{"compound": "gallium aluminum arsenide GaAlAs₂", "space_group": "Pmn2₁", "method": "GFN1-xTB (tight binding)", "shear modulus (Hill average) [GPa]": 28.99, "Young's modulus (Hill average) [GPa]": 75.23, "Poisson's ratio (Hill average)": 0.297, "Vickers hardness (empirical estimate) [GPa]": 4.378, "longitudinal speed of sound in a polycrystal [km/s]": 4.734, "transverse speed of sound in a polycrystal [km/s]": 2.542}
{"compound": "HoOs2Sn2", "space_group": "I4/mmm", "method": "DFT (PBEsol)", "volume [Å³/atom]": 21.1}